Simulation summary

When Ti$_{2}$Zn$_{2}$C (space group R$\bar{3}$m) is calculated with r2SCAN meta-GGA, the atomic volume is 14.0 Å³/atom.
When In$_{2}$O$_{3}$ (space group Pnnm) is calculated with DSH, the calculated lowest direct bandgap is 3.435 eV. Measurements on In2O3 (Ia-3) find a band gap of 2.6 eV.
When CoNiTe$_{2}$O$_{2}$ (space group P4mm) (+2.4% biaxial strain in the (001) plane, other dimensions held) is calculated with r2SCAN meta-GGA, the N(E) within ~0.2 eV of E$_{F}$ is 0.512 states/eV per atom, the spin polarisation near the Fermi level is -3.33 % and the maximum local spin moment is 2.333 μ_B.
We ran DFT (PBEsol) on Zr$_{2}$NiSn (space group P2$_{1}$/m) (remark: without LO-TO splitting) and found that its highest-frequency Γ mode without LO–TO splitting is 221 cm⁻¹.